At the DFT (PBEsol) level, a two-dimensional structure of ZrTe$_2$ (uniaxial strain of -0.5% parallel to the shortest primitive vector) shows a workfunction of 4.9 eV.